DFT results

| Crystal | Space group | Method | Remark | Mixing energy relative to Mo4CoPtNi2 and Mo4MnPtNi2 in the P4/mmm structure [meV atom⁻¹] |
|---|---|---|---|---|
| Mo8MnCoPt2Ni4 | I4/mmm | PBE+rVV10L | doubtful: it includes the strain energy of another functional's geometry | -2.903 |